DFT results

rhombohedral WPBr (R3m) | PBE+D3(BJ) | a-axis lattice constant 3.214 Å | length of lattice vector c 18.49 Å | calculated density 8.877 g/cm^3 | average nearest-neighbor distance 2.496 Å | mean spacing of neighbouring layers 6.163 Å
MoSeTe, nanosheet | DFT-PBEsol | a-axis lattice constant 3.380 Å | thickness d from the bottommost to the topmost atom 3.474 Å